Simulation summary

formula	symmetry	case	theory	calculated max. energy gap near EF [eV]	calculated HOMO-LUMO energy gap ΔEHL [eV]
In4Ga4Se7Te	Pm	-	r2SCANh	1.392	1.392
K3Ag3Sb2	R-3m	As substituting for Sb, 1 in 8	r2SCAN+D4	1.406	1.406